* BaO3Pd (C2/m): DFT (PBEsol) (remark: without LO-TO splitting) highest zone-center phonon frequency 589 cm-1
* AgCdNaO4Sn (I-4): r2SCAN meta-GGA (remark: without LO-TO splitting) highest zone-center phonon frequency 648 cm-1